With r2SCAN meta-GGA, we obtain for barium silver plutonium oxide (Ba2AgPuO6) in No. 87 an atomic volume of 16 Å^3/atom.

With r2SCAN meta-GGA, we obtain for lanthanum cerium thorium nitride (La4CeTh3N8) in No. 166 a nitrogen 2p occupation number per atom of 3.9 and an occupied N 2p band center relative to the Fermi level of -2.94 eV.

With r2SCAN meta-GGA, we obtain for calcium manganese niobium nitride (CaMnNb2N4) in No. 63 a manganese 3d occupation number per atom of 5.4, an occupied Mn 3d band center relative to the Fermi level of -3.19 eV, a niobium 4d occupation number per atom of 3.3, an occupied Nb 4d band center relative to the Fermi level of -4.35 eV, a nitrogen 2p occupation number per atom of 4.2 and an occupied N 2p band center relative to the Fermi level of -4.92 eV.

Calculations on rubidium magnesium scandium telluride (RbMgScTe3) in No. 11 with r2SCAN+rVV10 yield an elastic modulus c11 of 25.7 GPa, an elastic modulus c12 of 14.4 GPa, an elastic modulus c13 of 12.0 GPa, an elastic modulus c22 of 56.2 GPa, an elastic modulus c23 of 11.2 GPa and an elastic modulus c33 of 43.5 GPa.

Calculations on Ca4MgGa3 in P4/mmm with r2SCAN meta-GGA yield a wavelength of the dip in R(λ) of 580 nm and a reflectance at the dip of 55 %.

With r2SCAN meta-GGA, we obtain for Cu3GeSe3S in Cm a closest Cu–S contact distance of 2.25 Å, a closest Ge–S contact distance of 2.29 Å and a closest Cu–Se contact distance of 2.38 Å.

With r2SCAN meta-GGA, we obtain for CaCoRuC2 in I-4m2 a bulk modulus of 132 GPa.

Calculations on K2Tl3PuO6 in C2/m with r2SCAN shifted to the HSE06 gap yield a principal refractive index at 589 nm (axis close to the bc-plane normal) of 2.44, a refractive index n along [010] at λ = 589 nm of 2.47 and a n(589 nm) at 8° from c of 2.53.

Calculations on KFe2(HSeO3)(SeO3)3 in P2 with r2SCAN+U yield an effective mass of holes at 13° to the a-axis of 4.3 m0, an effective hole mass along a direction tilted 13° from the normal to the a–b plane of 6.6 m0 and a b-axis hole effective mass of 19 m0.

With r2SCAN+rVV10, we obtain for thallium magnesium bromide (Tl5Mg3Br12) in No. 189 an enthalpy of formation of -1.2 eV atom⁻¹.

Calculations on YPt2GeSi in P4/nmm with r2SCAN meta-GGA yield a hyperbolic window width of 0.00 eV and an average imaginary part of the interband relative permittivity (800–2500 nm) of 30.

With r2SCAN meta-GGA, we obtain for intermetallic BaMgRuIn2 in No. 123 a closest Mg–Ru contact distance of 2.56 Å, a closest Ru–In contact distance of 2.60 Å and a closest Ba–In contact distance of 3.64 Å.

With r2SCAN meta-GGA, we obtain for intermetallic ErZnAl in No. 194 a closest Zn–Al contact distance of 2.55 Å and a closest Er–Zn contact distance of 3.10 Å.

Calculations on defect chalcopyrite cadmium selenogallate with r2SCAN+rVV10 yield a K/μ of 1.92, a P-wave velocity VP of 3.63 km s⁻¹, a speed of sound (transverse waves) of 2.02 km s⁻¹, an average elastic wave velocity vm of 2.25 km s⁻¹, a ΘD of 227 K and a κ_min of 0.49 W/(m·K).

With r2SCAN+U+rVV10, we obtain for potassium cobalt scandium chloride (KCo2ScCl8) in No. 12 a mean Bader charge on potassium atoms of 0.89 e, a mean Bader charge on cobalt atoms of 1.24 e, a mean Bader charge on scandium atoms of 2.02 e and a mean Bader charge on chlorine atoms of -0.67 e.

With r2SCAN meta-GGA, we obtain for zirconium molybdenum indium carbide (Zr4Mo2In3C3) in No. 15 a mean atoms-in-molecules (AIM) basin volume for Zr of 13.9 Å^3, a mean atoms-in-molecules (AIM) basin volume for Mo of 16.5 Å^3, a mean atoms-in-molecules (AIM) basin volume for In of 25.0 Å^3 and a mean atoms-in-molecules (AIM) basin volume for C of 12.4 Å^3.

Calculations on HfPd14In in P4/mmm with r2SCAN meta-GGA yield a Re εr at 633 nm wavelength of -8.1 and an imaginary relative permittivity (2nk) at 633 nm of 20.

With r2SCAN meta-GGA, we obtain for Ag5BF8 in No. 82 a mean atoms-in-molecules (AIM) basin volume for Ag of 20.4 Å^3, a mean atoms-in-molecules (AIM) basin volume for B of 1.0 Å^3 and a mean atoms-in-molecules (AIM) basin volume for F of 12.8 Å^3.

With r2SCAN meta-GGA, we obtain for intermetallic V3MoMn2 in No. 123 a small-sphere absorption in water over the 400–700 nm range of 10 μm²/μm³ and a small-sphere absorption in water over the 700–1350 nm range of 3.5 μm²/μm³.

Calculations on C32H26F10N2O4 in No. 2 with r2SCAN+rVV10 yield an energy above the ground-state hull of 306 meV/atom, a cohesive energy per atom of 4.98 eV atom⁻¹ and a ρ of 1.62 g/cm³.

Calculations on Zr3AlS in Cmcm with r2SCAN meta-GGA yield a closest Zr–S contact distance of 2.46 Å and a closest Zr–Al contact distance of 2.84 Å.

Calculations on intermetallic CaPd2Sn in No. 59 with r2SCAN meta-GGA yield a CIE L* of 78, an a* value of 5, a CIELAB yellow-blue coordinate b* of 12 and a chroma in the CIE L*a*b* colour space of 13.

With r2SCAN meta-GGA, we obtain for intermetallic CePtSn in No. 62 a closest Pt–Sn contact distance of 2.73 Å and a closest Ce–Pt contact distance of 3.08 Å.

Calculations on lanthanum gold silicide (La3Au4Si2) in No. 12 with r2SCAN meta-GGA yield a Re εr at 633 nm wavelength of -3.1 and an imaginary relative permittivity (2nk) at 633 nm of 15.